First-principles data

gaseous Si(OMe)2, name: dimethoxosilicon
functional: binary-encounter-Bethe (BEB) theory on Hartree-Fock orbitals with an ωB97M-V threshold
remark: not checked against measurements
total electron-impact ionization cross section at 70 eV: 11.2 Å²
total electron-impact ionization cross section at 100 eV: 11.1 Å²
total electron-impact ionization cross section at 200 eV: 9.03 Å²
total electron-impact ionization cross section at 500 eV: 5.40 Å²
total electron-impact ionization cross section at 1000 eV: 3.30 Å²

a random fcc Ag0.25Au0.75 alloy
functional: r2SCAN
⟨q$_{Bader}$(Au)⟩: -0.08 e
⟨q$_{Bader}$(Ag)⟩: 0.24 e

vacancy-compensated Bi-doped Pca2₁ ZrO$_{2}$, Bi on 6.25% of cation sites and vacancies on 1.56% of O sites, fully relaxed, single Zr$_{30}$Bi$_{2}$O$_{63}$ SQS
functional: r2SCAN+rVV10
remark: not checked against measurements
direction-averaged optical permittivity: 5.15

SiO$_{2}$/Si$_{0.75}$Ge$_{0.25}$(001) system with the in-plane lattice parameter fixed to that of Si, O atom (bonded to 2 Si at 1.65 Å with an angle of 147°; 4.2 Å from the defect's centre; 0.2 Å into the Si0.75Ge0.25 from the interface) at interstitial H (charge -1; 0.2 Å into the amorphous SiO2 from the interface) in a stack
functional: PBEsol ΔSCF on HSE06 geometries
remark: atoms' shifts narrowly missed their lab check; one small model of the interface; the alloy is an ordered stand-in; includes this model's interface dipole
ΔE$_{B}$(O 1s) referenced to the average line position inside the a-SiO$_{2}$ layer without the defect: -1.51 eV
initial-state part of ΔE$_{B}$(O 1s) w.r.t. the mean E$_{B}$ of interior sites in amorphous SiO$_{2}$ with the defect absent: -0.12 eV
final-state contribution to the O 1s core-level shift relative to the mean line inside defect-free amorphous SiO$_{2}$: -1.39 eV

a-In–Ga–Zn–O with cation ratio In:Ga:Zn = 1:4:1, O atom (bonded to 1 In and 3 Ga at 1.87 to 2.34 Å), melt-quench model no. 1, without defects
functional: r2SCAN with semicore states
remark: such values missed their lab check; a learned potential made the glass
¹⁷O quadrupole coupling C_Q (eQV_zz/h): 3.59 MHz

gaseous Mo(CO)(NO), name: carbonyl(nitrosyl)molybdenum
functional: ωB97M-V//ωB97X-D3(BJ)
remark: a ground state's spin is unsure; spin-contaminated
Mo 4d character of the orbital vacated on vertical ionization: 76 %
O 2p character of the orbital vacated on vertical ionization: 13 %
C 2p character of the orbital vacated on vertical ionization: 10 %
rms radius of the hole orbital for vertical ionization: 1.5 angstrom

a-In–Ga–Zn–O with cation ratio In:Ga:Zn = 4:1:1, O atom (bonded to 4 In; 3.39 Å from the defect) at interstitial H (charge -1; as H on metal; nearest metals In at 1.9 Å, In at 2.0 Å, Ga at 2.8 Å, In at 3.0 Å and In at 3.1 Å)
functional: r2SCAN
remark: not checked against measurements; a learned potential made the glass; usually not the lowest form at this charge; without the cell's charged background, about 0.2 eV higher per unit of positive charge; with the core hole its sign may differ
O 1s XPS binding energy shift (initial-state approximation) referenced to the mean of all O sites in the defect-free film: -0.20 eV
initial-state chemical shift of the O 1s XPS binding energy from the same atom's defect-free value: -0.10 eV

reaction RhOCl(g) + e⁻ → RhO(g) + Cl⁻(g)
functional: r2SCAN-D4//ωB97X-D3(BJ)
remark: not checked against measurements
0 K thermochemical limit for the reaction: -0.09 eV

bare rutile GeO2(110), surface Ge atom (bonded to 5 O; 1.5 Å below the surface's top heavy atom; one of 6 alike)
functional: r2SCAN ΔSCF on r2SCAN+rVV10 geometries
remark: its lab check passed, but had no case like this; a 3p hole stands in for the 3d one
Ge 3d5/2 BE shift from the substrate line (initial-state part only): 0.48 eV

electron-induced heterolytic cleavage of gas-phase PbO into the Pb cation and the O anion
functional: PBE0-D3(BJ)//ωB97X-D3(BJ)
remark: not checked against measurements
0 K thermochemical limit for the reaction: 9.49 eV

Sb-for-Ge substitution in suspended single-layer GeSe with puckered (phosphorene-like) structure
functional: dielectric-dependent range-separated hybrid r2SCAN
remark: one charge is never the lowest in HSE06 (negative U); such values missed their lab check
ε(+/0) − E$_{v}$: 1.34 eV
E$_{c}$ − ε(+/0): 1.31 eV
vacuum-aligned ε(+1/0): -4.17 eV
ε(0/−) − E$_{v}$: 1.46 eV
E$_{c}$ − ε(0/−): 1.20 eV
vacuum-aligned ε(0/-1): -4.06 eV

LaF$_{3}$ bulk phase [P-3c1], etch reaction LaF3(s) + Hdmae(g) → LaF2(dmae)(g) + HF(g) (dmae = 2-dimethylaminoethoxide)
functional: r2SCAN+rVV10
overall reaction energy per removed atom: 4.57 eV

amorphous In-Zn mixed oxide with a molar In-to-Zn ratio of 1:2, O atom (bonded to 2 In and 2 Zn; 2.70 Å from the defect) at an O vacancy holding one H (charge +1; as H on metal; the missing O was bonded to 4 In; nearest metals In at 1.9 Å, In at 2.2 Å, In at 2.5 Å, Zn at 2.9 Å and In at 2.9 Å)
functional: r2SCAN
remark: not checked against measurements; a learned potential made the glass; without the cell's charged background, about 0.2 eV higher per unit of positive charge; with the core hole its sign may differ
O 1s XPS binding energy shift (initial-state approximation) referenced to the mean of all O sites in the defect-free film: 0.35 eV
initial-state chemical shift of the O 1s XPS binding energy from the same atom's defect-free value: 0.22 eV

amorphous MoO3 with 4.1 OH per nm² (a model of molybdenum's native oxide), reaction O-H* + MoO2(acac)2 → O-MoO2(acac)* + Hacac (MoO2(acac)2 = bis(acetylacetonato)dioxomolybdenum), 1.46 nm² cell
functional: r2SCAN+rVV10
remark: not checked against measurements; a structure isn't fully relaxed; one patch of a glass that a learned potential made
overall energy change of reaction from isolated reactants to isolated products: -0.60 eV
energy of desorption of the volatile product: 0.52 eV

(30$\bar{3}$1) twin grain boundary in WC-structured MoP
functional: r2SCAN + Landauer transport
remark: this method missed its lab check on pure metals' clean boundaries
area-normalized resistance: 3.02 fΩ m²
mean electron reflectance: 65.0 %
Landauer G/A: 0.2157 ×10¹⁵ S/m²

Rh atom occupying an Ti site in amorphous TiB$_{2}$, arithmetic mean over sites
functional: r2SCAN
remark: a learned potential made the glass
Bader effective charge of Rh, positive for electron loss: -0.33 e
QTAIM atomic volume of Rh: 15.7 Å^3
μ(Rh): 0.0 Bohr magnetons
distance between Rh and the closest atom: 2.19 angstrom

reaction Ru(OH)* + H* → Ru* + H$_{2}$O* on Al-terminated RuAl(100)
functional: RPBE//rev-vdW-DF2
remark: a lower path, on which other bonds change too, may exist
transition-state energy relative to the separately adsorbed reactants: 1.43 eV

gas-phase fragmentation of the PdOCl⁻ anion to PdO⁻ and atomic chlorine
functional: ωB97M-V//ωB97X-D3(BJ)
remark: not checked against measurements
ΔE of dissociation at 0 K: 4.75 eV

clean (010) face of orthorhombic NiSi (Pnma, shortest axis b), C atom (in C4H10Al; bonded to 2 H, C and Al) of reacted AlEt3 (split into C4H10Al (on Ni) and C2H5 (on Si)), at a coverage of 0.89/nm²
functional: r2SCAN+rVV10
remark: the thin slab distorts; the surface is metastable, as it has a lower form; other products may be lower
d(C–H): 1.10 angstrom
bonded C–C distance: 1.53 angstrom
d(C–Al): 1.97 angstrom
vertical distance above the highest heavy atom of the adsorbate-free surface: 3.5 angstrom

clean Si(001)-2×1, strained by −1.5% in its plane, neutral Sb atom on Si's site, 2.29 nm² cell
functional: rev-vdW-DF2//r2SCAN+rVV10
remark: r2SCAN+rVV10 missed its lab check; may include the trapping of the dopant's carrier
energy of the atom in the sixth layer relative to the ninth layer: -0.12 eV

an O vacancy near the interface of amorphous HfO2 on amorphous InGa3Zn2O8, 1.7 Å into the amorphous InGa3Zn2O8 from interface 2, at a site bonded to 2 Ga + 1 In + 1 Zn
functional: HISS
remark: one site in one model; a nearby site is lower; a lower state of another sort isn't counted; includes a wider rearrangement of the stack; not converged with the cell's size; a lower structure may be missing; the same calculation in HSE06 missed its lab check
Hubbard U of the defect level, U_eff, with q = +1 as the middle charge state: -1.25 eV

dissociative (e,2e) reaction of gas-phase PH$_{2}$Cl leading to neutral PHCl and the H⁺ ion
functional: ωB97M-V//ωB97X-D3(BJ)
remark: not checked against measurements
0 K thermochemical limit for the reaction: 16.73 eV

a shorted capacitor of polar (Pca21) Hf0.5Zr0.5O2 (001) between Mo(110) electrodes, 8 cation planes thick, ordered alloy, bcc Mo strained to fit the film, abrupt single-domain model, polarization counted from cubic fluorite, with Y in place of all the outermost cations and 1/2 O removed for each outermost cation at its top interface, polarized toward the top interface
functional: LDA on r2SCAN+rVV10 geometries
remark: not checked against measurements
ΔΦ$_{Bn}$ (top interface, vs. stoichiometric interface): -0.48 eV

Ba3Ge5 [Cmcm], r2SCAN structure, axes b < a < c
functional: PBEsol + Boltzmann transport with a constant relaxation time
remark: the same calculation in r2SCAN missed its lab check on Hall coefficients for a constant mean free path; a component's sign depends on the scattering that is assumed
ordinary Hall coefficient R$_{0}$ at 295 K in a weak field parallel to a (negative for electron-like carriers): 10.3 ×10⁻¹⁰ m³/C
ordinary R$_{H}$ at 295 K (H ∥ b, low-field limit, negative if electron-like): 9.53 ×10⁻¹⁰ m³/C
ordinary weak-field Hall coefficient at 295 K with the field along the c axis (negative for electron-like carriers): 3.49 ×10⁻¹⁰ m³/C
directionally averaged low-field Hall coefficient R$_{0}$ at T = 295 K: 7.77 ×10⁻¹⁰ m³/C